Computed values

Q: What does GGA-PBEsol give for a neutral Ca-on-W antisite defect in Sr2CaWN4 (Pmn2_1) (32-site supercell)?
A: The total spin magnetic moment of the cell is 4 μB.

Q: What does r²SCAN+D3(BJ)-ATM give for a neutral O vacancy (next to 1 Hf and 2 Mo) in HfMoO4 (Cmmm) (24-atom cell)?
A: The total spin magnetic moment of the cell is 8.004 μB and the maximum local spin moment is 1.252 μB.

Q: What does r²SCAN+rVV10 give for a neutral vacancy on the Sc sublattice in ScBi3O6 (P2_1/c) (40-site supercell)?
A: The total spin magnetic moment of the cell is 1 μB and the maximum local spin moment is 0.195 μB.

Task: estimate the PBEsol+D3(BJ) result for Zn-site Si in zinc tin antimonide (I-42d) (1 in every 8 substituted) (remark: doubtful).
Answer: total spin magnetic moment of the cell 0.471 μB and maximum local spin moment 0.030 μB